DFT results

- clean m-HfO2(001), F atom (in F4Mo; bonded to Mo; F-Mo 1.80 Å) of reacted MoF6 (split into F4Mo (on Hf and O) and 2 × F (on Hf)), coverage 0.95 per nm²: r2SCAN ΔSCF on r2SCAN+rVV10 geometries (remark: its lab check passed, but had no case like this; the surface is metastable, as it has a lower form; other products may be lower; less sure, as electrons probably drifted into a level that the hole pulls down) F 1s binding energy (referenced to the vacuum level of the adsorbate-free surface, calibrated to one measured line) 691.77 eV